We ran r2SCAN + spin-orbit coupling on p-type conduction in strontium zinc oxide in Pnma and found that its Seebeck coefficient at 900 K (doping 1e+18 per cm³) is 810 μV/K, its Seebeck coefficient at 900 K (doping 1e+19 per cm³) is 611 μV/K, its Seebeck coefficient at 900 K (doping 1e+20 per cm³) is 413 μV/K and its Seebeck coefficient at 900 K (doping 1e+21 per cm³) is 218 μV/K.